Computed values

compound	symmetry	system	method	remark	result
ordered Sc0.25Al0.75N	P3m1	Cd substituting for Al (Cd_Al) (site 1 of 3), substituted fraction x = 1/12	HSE03	doubtful	M_tot per cell 1 Bohr magnetons
ordered Ge0.5Si2.5N4	I-4	neutral vacancy on the Si sublattice (V_Si) (site 1 of 2), 28-atom supercell	DFT (PBE)	-	M_tot per cell 4 Bohr magnetons; maximum atom-resolved spin moment 0.480 Bohr magnetons
geikielite (MgTiO3)	R-3	P substituting for O, 16.7% P	DFT (PBEsol)	-	M_tot per cell 1 Bohr magnetons; maximum atom-resolved spin moment 0.396 Bohr magnetons
ordered Si0.5Ge0.5	P1	neutral vacancy on the Ge sublattice (V_Ge) (site 2 of 5), 30-atom supercell	LAK	doubtful: a label or description may not fit the structure that was computed	M_tot per cell 0.313 Bohr magnetons; maximum atom-resolved spin moment 0.239 Bohr magnetons
Cu2CoSnS4	I-42m	Sb substituting for Co, 1 in 4	DFT (r2SCAN)	doubtful: the moment doesn't fit the electron count, so bands are partly filled on this k-mesh	M_tot per cell 2.666 Bohr magnetons; maximum atom-resolved spin moment 2.255 Bohr magnetons
AlB2N3	Cm	neutral vacancy on the B sublattice (V_B), 36-atom supercell	DFT-LDA	doubtful: the moment doesn't fit the electron count, so bands are partly filled on this k-mesh	M_tot per cell 1.126 Bohr magnetons; maximum atom-resolved spin moment 0.612 Bohr magnetons
Ge3Si5	P3m1	neutral Ge vacancy (site 1 of 3), 32-atom cell	DFT (PBEsol)	doubtful	M_tot per cell 0.102 Bohr magnetons; maximum atom-resolved spin moment 0.023 Bohr magnetons
CdHgSeTe	P3m1	neutral Hg-on-Se antisite, 36-atom cell	DFT (PBEsol)	doubtful	M_tot per cell 0.246 Bohr magnetons; maximum atom-resolved spin moment 0.021 Bohr magnetons